Computed values

crystal & space group & case & theory & remark & result \\
\hline
Zn$_4$P$_2$BrCl & I$\bar{4}$, #82 & - & DFT-HSE06 & - & formation energy -0.60 eV/atom \\
Y$_2$CoZn & P4/mmm, #123 & - & OFR2 & - & density of states within about 0.2 eV of the Fermi level 0.676 states/eV per atom; mean Fermi velocity 4.235 10⁵ m/s; spin polarisation near the Fermi level -2.44 %; largest spin moment on one atom 1.075 μB \\
BaMn2PAs & I4mm & Te substituting for As, 1 in 5 & DFT-r2SCAN & - & spin polarisation near the Fermi level -30.12 %; net spin moment of the cell 44.61 μB; largest spin moment on one atom 4.117 μB \\
Ag$_2$Al$_2$SSe$_3$ & C2, #5 & - & DFT-r2SCAN & - & electron effective mass 0.18 m_e \\
Ga2Al6N7P & P3m1 & Zn substituting for Ga (next to 1 N), 12.5% Zn & DFT (LDA) & - & density of states within about 0.4 eV of the Fermi level 0.056 states/eV per atom \\
CaLa$_9$Y$_2$ & P4/mmm, #123 & - & TM & - & density of states within about 0.4 eV of the Fermi level 1.575 states/eV per atom \\
Sc$_6$MnBi$_2$ & P$\bar{6}$2m, #189 & silicon substituting for bismuth, 25% Si doping & DFT-HSE06 & - & density of states within about 0.4 eV of the Fermi level 0.291 states/eV per atom; spin polarisation near the Fermi level 16.47 %; net spin moment of the cell 2.385 μB; largest spin moment on one atom 4.012 μB \\
Y$_2$V$_2$O$_7$ (110) surface & C2/m, #12 & slab thickness = 5.3 Å & DFT-PBEsol & - & work function 3.22 eV \\
Ti$_3$Nb$_3$Co$_7$ & R3m, #160 & neutral cobalt on the titanium site (site 2 of 3), 52-atom cell, chemical potentials of the pure elements & r²SCAN+rVV10 & doubtful: it includes the strain energy of another functional's geometry & formation energy 0.64 eV \\
EuI2 & Pnma & (001) surface, 8.2 Å film & HISS & - & ionization potential 6.09 eV \\
RuFeIr$_6$ & P4/mmm, #123 & osmium substituting for ruthenium, 1 of 4 replaced & DFT-PBEsol & - & density of states within about 0.4 eV of the Fermi level 0.989 states/eV per atom; net spin moment of the cell 0.000 μB; largest spin moment on one atom 2.280 μB \\
NbFeS$_5$ & P2$_1$/m, #11 & 2D slab, 1-layer-thick film & DFT-HSE06 & doubtful: it includes the strain energy of another functional's geometry & formation energy -0.62 eV/atom \\